With HSE06 on r2SCAN geometries, we obtain for an O atom (bonded to 3 In; 2.93 Å from the defect) at an O vacancy holding one H (charge +1; as H on metal; the missing O was bonded to 4 In; nearest metals In at 2.2 Å, In at 2.2 Å, In at 2.4 Å, In at 2.6 Å and In at 3.6 Å) in amorphous In2O3 (remark: such values missed their lab check; a learned potential made the glass; includes a lasting rearrangement of the glass) an electric quadrupole coupling constant C_Q of the O-17 nucleus of 4.39 MHz.

Calculations on an O atom (bonded to 1 In and 2 Zn; 3.30 Å from the defect) at interstitial H (charge -1; as H on metal; nearest metals In at 1.9 Å, Zn at 1.9 Å, In at 2.3 Å, Ga at 3.1 Å and In at 3.3 Å) in reduced-density amorphous InGaZnO4 (ρ = 4.75 g cm⁻³) with DFT-r2SCAN (remark: such values missed their lab check; a learned potential made the glass; usually not the lowest form at this charge; includes a lasting rearrangement of the glass) yield an electric quadrupole coupling constant C_Q of the O-17 nucleus of 4.71 MHz and an EFG tensor asymmetry of 0.89.

Calculations on an O atom (bonded to 1 In, 1 Ga and 2 Zn; 3.34 Å from the defect) at an O vacancy (charge +2; the missing O was bonded to 2 In and 1 Zn; nearest metals In at 2.2 Å, In at 2.5 Å, Zn at 2.7 Å, Ga at 3.4 Å and Ga at 3.5 Å) in a-InGaZnO (In:Ga:Zn = 1:3:2) with HSE06 on r2SCAN geometries (remark: such values missed their lab check; a learned potential made the glass; includes a lasting rearrangement of the glass; the sign means little, as η is near 1) yield an electric quadrupole coupling constant C_Q of the O-17 nucleus of -1.83 MHz.

With DFT-r2SCAN, we obtain for an O atom (bonded to 3 In and 1 Zn at 1.94 to 2.34 Å) in amorphous In-Ga-Zn oxide (In:Ga:Zn = 1:1:2) (defect-free, quenched sample 1) (remark: such values missed their lab check; a learned potential made the glass) an electric quadrupole coupling constant C_Q of the O-17 nucleus of -2.80 MHz and an EFG tensor asymmetry of 0.20.

Calculations on an O atom (bonded to 2 In and 1 Zn at 1.96 to 2.24 Å) in a-InGaZnO (In:Ga:Zn = 1:3:6) (pristine, quenched model 1) with LAK on r2SCAN geometries (remark: such values missed their lab check; a learned potential made the glass) yield an electric quadrupole coupling constant C_Q of the O-17 nucleus of -4.11 MHz.

Calculations on an O atom (bonded to 2 In, 1 Ga and 1 Zn; 3.69 Å from the defect) at an O vacancy holding one H (charge +1; as H on metal; the missing O was bonded to 2 In and 1 Ga; nearest metals Ga at 1.7 Å, In at 2.1 Å, In at 3.3 Å, In at 3.5 Å and Ga at 3.6 Å) in a-InGaZnO (In:Ga:Zn = 2:3:1) with LAK on r2SCAN geometries (remark: such values missed their lab check; a learned potential made the glass) yield an electric quadrupole coupling constant C_Q of the O-17 nucleus of -2.48 MHz.

With HSE06 on r2SCAN geometries, we obtain for an O atom (bonded to 1 In and 3 Zn; 2.96 Å from the defect) at interstitial H (charge -1; as a hydroxyl; nearest metals Ga at 2.5 Å, In at 2.5 Å, In at 2.6 Å, In at 2.7 Å and Zn at 2.8 Å) in a-InGaZnO (In:Ga:Zn = 1:1:4) (remark: such values missed their lab check; a learned potential made the glass; it may ionize in a larger cell; metals trap two of the electrons, and in HSE06 such forms are almost never as stable as charge +1; includes a lasting rearrangement of the glass; the sign means little, as η is near 1) an electric quadrupole coupling constant C_Q of the O-17 nucleus of -1.24 MHz.

With LAK on r2SCAN geometries, we obtain for an O atom (bonded to 3 In; 2.27 Å from the defect) at an O vacancy (charge +2; the missing O was bonded to 2 In, 1 Ga and 1 Zn; nearest metals Zn at 2.1 Å, In at 2.4 Å, Ga at 2.5 Å, In at 2.7 Å and Zn at 3.3 Å) in a-InGaZnO (In:Ga:Zn = 3:1:1) (remark: such values missed their lab check; a learned potential made the glass; includes a lasting rearrangement of the glass) an electric quadrupole coupling constant C_Q of the O-17 nucleus of -4.11 MHz.